Calculated properties

[GGA-PBEsol] Ra2Sn (space group Fm-3m): DOS within ~0.4 eV of E_F = 0.622 states/eV per atom
[r2SCAN+SOC] Hf2Ir (space group Fd-3m): DOS within ~0.4 eV of E_F = 0.763 states/eV per atom